First-principles data

When sodium cuprate(III) [Cmcm, orthorhombic] is calculated with r2SCAN+U, the magnetic moment is 0.0 μB/atom.
We ran r²SCAN on Ag2HfGeO5 [Pnma, orthorhombic] and found that its calculated band gap is 1.8 eV.
When BaAgAs [P63/mmc] is calculated with r2SCAN+rVV10, the shear modulus is 34 GPa and the Young's modulus is 85 GPa.
When cotunnite-type ZrO2 [Pnma] is calculated with HSE, the calculated band gap is 4.4 eV. In experiments on ZrO2 (phase not stated), the band gap is 5.8 eV (indirect).